{"formula": "wurtzite-type AlN", "case": "(0001) film at -3% biaxial strain, lowest unconstrained path found for polarization reversal in 48 formula units", "xc": "r2SCAN+rVV10", "remark": "not checked against measurements", "energy barrier to polarisation reversal, ΔEb [meV per formula unit]": 110.5}
{"formula": "wurtzite Al0.67Sc0.33N alloyed with La at 8.33% of the cation sites", "case": "(0001) film at +2% biaxial strain, one quasi-random Al28Sc16La4N48 cell, lowest unconstrained path found for polarization reversal in 48 formula units", "xc": "DFT (LDA)", "remark": "not checked against measurements", "energy barrier to polarisation reversal, ΔEb [meV per formula unit]": 44.8}
{"formula": "Y-doped polar orthorhombic ZrO2 (Pca2₁) with Y on 6.25% of cation sites and charge-compensating vacancies on 1.56% of O sites", "case": "(001) film at -2% biaxial strain, one quasi-random Zr30Y2O63 cell, uniform polarization reversal with oxygen crossing the cation planes, through Pbcm", "xc": "DFT (LDA)", "remark": "not checked against measurements", "energy barrier to polarisation reversal, ΔEb [meV per formula unit]": 119.7, "E_reversed − E_initial (dopants fixed in place) [meV per formula unit]": 1.8, "Ps = ΔP/2 along the c axis [μC/cm²]": 67.4}
{"formula": "Si-substituted Pca2₁ ZrO2, 6.25% of cation sites", "case": "(001) film at -2% biaxial strain, one quasi-random Zr30Si2O64 cell, uniform polarization reversal with oxygen crossing the cation planes, through Pbcm", "xc": "HSE06 on r2SCAN+rVV10 geometries", "remark": "not checked against measurements", "energy barrier to polarisation reversal, ΔEb [meV per formula unit]": 164.7}
{"formula": "ferroelectric Pca21-phase HfO2 with uncompensated V_O (3.12% of O sites)", "case": "(001) film at 0% biaxial strain, Hf32O62 cell, uniform polarization reversal with oxygen crossing the cation planes, through Pbcm", "xc": "DFT-r2SCAN", "remark": "not checked against measurements", "energy barrier to polarisation reversal, ΔEb [meV per formula unit]": 164.8, "E_reversed − E_initial (dopants fixed in place) [meV per formula unit]": 0.0, "Ps = ΔP/2 along the c axis [μC/cm²]": 68.3}
{"formula": "wurtzite GaN alloyed with B at 4.17% of the cation sites", "case": "(0001) film at -3% biaxial strain, one quasi-random Ga46B2N48 cell, uniform polarization reversal through the layered hexagonal structure", "xc": "HSE06 on r2SCAN+rVV10 geometries", "remark": "not checked against measurements", "energy barrier to polarisation reversal, ΔEb [meV per formula unit]": 615.9}
{"formula": "polar orthorhombic (Pca21) Hf0.5Zr0.5O2 with Ge on 6.25% of the cation sites", "case": "(111) film at -2% biaxial strain, one quasi-random Hf15Zr15Ge2O64 cell, uniform polarization reversal with oxygen crossing the cation planes, through Pbcm", "xc": "r2SCAN+rVV10", "remark": "not checked against measurements", "energy barrier to polarisation reversal, ΔEb [meV per formula unit]": 131.1, "E_reversed − E_initial (dopants fixed in place) [meV per formula unit]": -9.2, "Ps = ΔP/2 along the c axis [μC/cm²]": 74.5, "out-of-plane spontaneous polarisation [μC/cm²]": 44.6}
{"formula": "Ba-doped polar orthorhombic HfO2 (Pca2₁) with Ba on 3.12% of cation sites and charge-compensating vacancies on 1.56% of O sites", "case": "(111) film at +1% biaxial strain, one quasi-random Hf31BaO63 cell, uniform polarization reversal with oxygen crossing the cation planes, through Pbcm", "xc": "HSE06 on r2SCAN+rVV10 geometries", "remark": "not checked against measurements", "energy barrier to polarisation reversal, ΔEb [meV per formula unit]": 189.2}
{"formula": "wurtzite ZnO with Mg on 16.7% of the cation sites", "case": "(0001) film at +1% biaxial strain, one quasi-random Zn40Mg8O48 cell, uniform polarization reversal through the layered hexagonal structure", "xc": "HSE06 on r2SCAN+rVV10 geometries", "remark": "not checked against measurements", "energy barrier to polarisation reversal, ΔEb [meV per formula unit]": 210.1}
{"formula": "Sc-doped polar orthorhombic ZrO2 (Pca2₁) with Sc on 6.25% of cation sites and charge-compensating vacancies on 1.56% of O sites", "case": "(001) film at -2% biaxial strain, one quasi-random Zr30Sc2O63 cell, uniform polarization reversal with oxygen crossing the cation planes, through Pbcm", "xc": "DFT-PBEsol", "remark": "not checked against measurements", "energy barrier to polarisation reversal, ΔEb [meV per formula unit]": 118.7, "E_reversed − E_initial (dopants fixed in place) [meV per formula unit]": 1.4, "Ps = ΔP/2 along the c axis [μC/cm²]": 65.3}
{"formula": "cation–anion codoped Pca2₁ HfO2 (Y on 3.12% of cation sites, F on 1.56% of anion sites)", "case": "stress-free, one quasi-random Hf31YO63F cell, lowest unconstrained path found for polarization reversal in 32 formula units", "xc": "HSE06 on r2SCAN+rVV10 geometries", "remark": "not checked against measurements", "energy barrier to polarisation reversal, ΔEb [meV per formula unit]": 68.0}
{"formula": "wurtzite AlN co-doped with Mg (4.17% of cation sites) and Ta (2.08% of cation sites)", "case": "stress-free, one quasi-random Al45Mg2TaN48 cell, uniform polarization reversal through the layered hexagonal structure", "xc": "HSE06 on r2SCAN+rVV10 geometries", "remark": "not checked against measurements", "energy barrier to polarisation reversal, ΔEb [meV per formula unit]": 191.1}